regular Si atom (as a self-trapping site) near the interface of amorphous HfO2 on amorphous SiO2, 2.9 Å deep in the a-SiO2 layer measured from interface 1, bonded to 4 O; HISS (remark: one site in one model; one charge is only metastable; the same calculation in HSE06 missed its lab check); thermodynamic transition level ε(0/-1) relative to the valence band maximum of amorphous HfO2 7.02 eV